Calculated properties

## AlSiP [P3m1], -3% uniaxial strain along [0001]
PET-OMAD-S (machine-learned potential) results
E(ε) − E(0): 8.092 meV/atom
uniaxial stress (tension positive): -4.218 GPa